Simulation summary

With AM05, we obtain for diamond cubic Si in Fd-3m a maximum phonon frequency at Γ (simulation cell) of 517.4 1/cm.
Calculations on Zr4CaSrBa2O12 in I4/mmm with SevenNet-0 (machine-learned potential) yield a maximum phonon frequency at Γ (simulation cell) of 813.5 1/cm.
Calculations on SrBa3S4 in Pm-3m with PET-MAD-S 1.6 (machine-learned potential) yield a maximum phonon frequency at Γ (simulation cell) of 194.6 1/cm and an alloy formation enthalpy from the Fm-3m parent compounds SrS and BaS of 25.41 meV atom⁻¹.
With DFT-PBEsol, we obtain for a 2D form of WMo2Se3Te3 a maximum phonon frequency at Γ (simulation cell) of 320.3 1/cm.
With rigid-ion Morse (force field), we obtain for Sn2SiGeO8 in Pm a maximum phonon frequency at Γ (simulation cell) of 928.3 1/cm and an alloy formation enthalpy from the Pmn21 parent compounds SnSiO4 and SnGeO4 of 3.174 meV atom⁻¹.
With DFT-PBEsol, we obtain for rocksalt LiCl in Fm-3m a maximum phonon frequency at Γ (simulation cell) of 257.4 1/cm.
With PET-MAD-S 1.6 (machine-learned potential), we obtain for CdZnMo2O8 in P2 a maximum phonon frequency at Γ (simulation cell) of 859.4 1/cm.
Calculations on ZnCa3F8 in Pm-3m with SevenNet-0 (machine-learned potential) yield a maximum phonon frequency at Γ (simulation cell) of 394.3 1/cm.